1. ordered Hg0.25Cd0.75Se [C2/m]: HSE06 computed smallest valence-to-conduction band separation at the same k-point 2.23 eV
2. Ba3Cu2S2F4 [I4/mmm]: HSE06 computed smallest valence-to-conduction band separation at the same k-point 2.90 eV
3. ordered Hg0.5Zn0.5Cl2 [I-4]: HSE06 computed smallest valence-to-conduction band separation at the same k-point 3.92 eV
4. Ba3In2P4 [C2/c]: HSE06 computed smallest valence-to-conduction band separation at the same k-point 1.82 eV
5. SmBiO2S [P3m1]: HSE06 (remark: 4f levels left out) computed smallest valence-to-conduction band separation at the same k-point 3.80 eV
6. Ca3Sb2I6 [R-3m]: HSE06 computed smallest valence-to-conduction band separation at the same k-point 1.15 eV
7. BeMo2O7 [C2]: r²SCAN computed smallest valence-to-conduction band separation at the same k-point 3.99 eV
8. HI [P-42_1c]: r2SCAN+rVV10 computed smallest valence-to-conduction band separation at the same k-point 4.42 eV
9. WOSCl2 [Imm2]: HSE06 computed smallest valence-to-conduction band separation at the same k-point 2.89 eV
10. Ca3Zn2As2H4 [I4/mmm]: r²SCAN computed smallest valence-to-conduction band separation at the same k-point 1.57 eV
11. LaZnGeI [P-3m1]: HSE06 computed smallest valence-to-conduction band separation at the same k-point 1.33 eV
12. LiGa(CN2)2 [C222]: HSE06 computed smallest valence-to-conduction band separation at the same k-point 5.32 eV